1. Sn3Pd2 in P6_3/mmc, No. 194, -3% biaxial strain in the (10-10) plane: hybrid DFT (HSE06) density of electronic states g(E) within roughly 0.2 eV on either side of the Fermi level 0.257 states/eV per atom, strain energy 15.90 meV/atom, average in-plane normal stress (+ tensile, − compressive) -3.754 GPa
2. Sn2Zn2Y in P4/nmm, No. 129: DFT (r2SCAN) density of electronic states g(E) within roughly 0.2 eV on either side of the Fermi level 0.416 states/eV per atom
3. Ti2Sn in P63/mmc, -2.4% biaxial strain in the (10-10) plane: N12 density of electronic states g(E) within roughly 0.2 eV on either side of the Fermi level 0.620 states/eV per atom, strain energy 18.08 meV/atom, average in-plane normal stress (+ tensile, − compressive) -6.784 GPa
4. In4AuLiLa2 in Amm2, No. 38: AM05 density of electronic states g(E) within roughly 0.2 eV on either side of the Fermi level 0.513 states/eV per atom
5. Pd8Hf in I4/mmm, No. 139: DFT (LDA) density of electronic states g(E) within roughly 0.2 eV on either side of the Fermi level 0.919 states/eV per atom
6. Al3Cu3Ru in R3m, No. 160, -1% uniaxial strain along [11-20]: DFT (r2SCAN) density of electronic states g(E) within roughly 0.2 eV on either side of the Fermi level 0.527 states/eV per atom, strain energy 0.348 meV/atom, uniaxial tensile stress (negative in compression) -1.016 GPa
7. InCu4Ca in F-43m, No. 216, +2% biaxial strain in the (110) plane: WC density of electronic states g(E) within roughly 0.2 eV on either side of the Fermi level 0.463 states/eV per atom
8. Hf2Zn3Al3 in Pmmm: MS-B86bl density of electronic states g(E) within roughly 0.2 eV on either side of the Fermi level 0.269 states/eV per atom
9. ordered In0.5Al0.5As0.5Sb0.5 in P4/mmm, No. 123: DFT (LDA) density of electronic states g(E) within roughly 0.2 eV on either side of the Fermi level 0.521 states/eV per atom, mean magnitude of the group velocity on the Fermi surface 7.558 10⁵ m/s
10. Ga2Ni4YLa in P-6m2, No. 187: hybrid DFT (HSE06) density of electronic states g(E) within roughly 0.2 eV on either side of the Fermi level 0.462 states/eV per atom, Voigt–Reuss–Hill shear modulus 36.49 GPa, E_Hill 96.95 GPa, elastic stiffness c11 181.6 GPa, elastic stiffness c12 87.30 GPa, elastic stiffness c13 52.60 GPa
11. Ti5Ta in Amm2: DFT (r2SCAN) density of electronic states g(E) within roughly 0.2 eV on either side of the Fermi level 1.255 states/eV per atom
12. Sn4InAg2Au in P-3m1, No. 164: DFT-PBEsol density of electronic states g(E) within roughly 0.2 eV on either side of the Fermi level 0.459 states/eV per atom